Simulation summary

| compound | space group | case | theory | remark | substitutional energy [eV] |
|---|---|---|---|---|---|
| YZnSn | P63/mmc | As substituting for Sn, 1 in 12 | r2SCAN | - | -0.34 |
| WPO5 | C2/c | sulfur dopant on an oxygen site (site 1 of 3), site fraction 1/20 | r2SCAN | - | 3.08 |
| rock-salt NbC | Fm-3m | sodium dopant on a niobium site, site fraction 1/16 | r2SCAN+SOC | - | 3.82 |
| Na2PbCdCl6 | R3 | magnesium dopant on a sodium site (site 1 of 2), site fraction 1/8 | PET-MAD-S 1.6 (machine-learned potential) | - | 0.04 |
| FeNiAu2 | P4mm | palladium dopant on a nickel site, site fraction 1/8 | PBEsol | - | -0.21 |
| VNbO4 | Pmma | Co substituting for V, 1 in 4 | HSE06 | doubtful: it includes the strain energy of another functional's geometry | 3.11 |
| NbCo3Al2 | P4/mmm | cadmium dopant on an aluminum site, site fraction 1/8 | WC | doubtful: it includes the strain energy of another functional's geometry | 2.49 |
| stannite Cu2ZnSnSe4 | - | oxygen dopant on a selenium site, site fraction 1/16 | r2SCAN+rVV10 | - | -0.54 |
| La5Pb3C | P63/mcm | phosphorus dopant on a carbon site, site fraction 1/4 | BEEF-vdW | doubtful: it includes the strain energy of another functional's geometry | -2.91 |
| AgCuZnSiTe4 | I-4 | gallium dopant on a silicon site, site fraction 1/4 | r2SCAN | - | -0.85 |
| Ni2InO4 | I41/amd | copper dopant on a nickel site, site fraction 1/8 | PBEsol | doubtful | 0.61 |
| SrCa2LaIr | P2/m | platinum dopant on an iridium site, site fraction 1/6 | PBEsol | - | -1.07 |
| KNaSr2Cl6 | R3 | Ba substituting for K, 1 in 4 | PBEsol | - | 0.83 |
| Ba2Cd | I4/mmm | tin dopant on a cadmium site, site fraction 1/9 | rev-vdW-DF2 | doubtful: it includes the strain energy of another functional's geometry | -0.75 |
| Fr2AgGaF6 | Fm-3m | Pb substituting for Ga, 1 in 4 | r2SCAN+rVV10 | doubtful: it includes the strain energy of another functional's geometry | 3.07 |
| HfSi2 | C2/c | Zn substituting for Hf, 1 in 10 | r2SCAN | - | 3.96 |
| Ga4Al2P3Sb3 | Pm | B substituting for Ga (next to 1 P and 3 Sb), 1 in 8 | PBEsol+D3(BJ) | doubtful: it includes the strain energy of another functional's geometry | 0.89 |
| PtSbSe | P3m1 | Ge substituting for Sb, 1 in 9 | PET-OMAD-S (machine-learned potential) | - | 0.48 |
| BSi2P | I-42d | aluminum dopant on a boron site, site fraction 1/10 | PET-OMat-S (machine-learned potential) | - | 1.85 |
| Ge3Si2C | P3m1 | gallium dopant on a silicon site (site 1 of 2), site fraction 1/18 | PBEsol | doubtful: two programs disagree under PBEsol | 0.13 |
| Hf2TiTe6 | P-3m1 | I substituting for Te (site 1 of 3), 1 in 24 | BEEF-vdW | - | -0.17 |
| Ba3MnSn2O9 | P-3m1 | Pb substituting for Sn, 1 in 4 | HSE06 | doubtful: it includes the strain energy of another functional's geometry | 2.91 |
| MoSi2-type Cr2Al | - | lutetium dopant on a chromium site, site fraction 1/18 | HSE06 | - | 1.98 |
| Si8CGe7 | Pmm2 | antimony dopant on a silicon site (site 4 of 6), site fraction 1/16 | PET-OMAD-S (machine-learned potential) | - | 0.88 |